{"compound": "GaN covered by a-Al0.5Si0.5O1.27N0.32", "method": "r²SCAN with hybrid band edges", "remark": "a learned potential made the glass; this method failed a lab check: barrier for electrons", "conduction-band offset (Al0.5Si0.5O1.27N0.32 minus GaN) [eV]": 3.08}
{"compound": "cubic CuBr (100)/orthorhombic Sr3Sn2O7 (100) interface", "method": "r²SCAN+rVV10", "work of separation [J/m²]": 0.798, "shortest interatomic distance across the interface [angstrom]": 1.85, "interfacial dipole energy [eV]": 2.46}
{"compound": "InAs0.625P0.375/In0.875Ga0.125As0.3125P0.6875 on InP(001)", "method": "HSE06 with spin–orbit coupling", "conduction-band offset (In0.875Ga0.125As0.3125P0.6875 minus InAs0.625P0.375) [eV]": 0.155, "valence-band offset (InAs0.625P0.375 minus In0.875Ga0.125As0.3125P0.6875) [eV]": 0.213, "calculated E_g(InAs0.625P0.375) [eV]": 0.697, "calculated E_g(In0.875Ga0.125As0.3125P0.6875) [eV]": 1.06}
{"compound": "hexagonal Ti2GaC (0001)/hexagonal MoS2 (0001) interface, fit 2", "method": "r²SCAN+rVV10", "remark": "this method failed a lab check: work of separation", "work of separation [J/m²]": 2.18}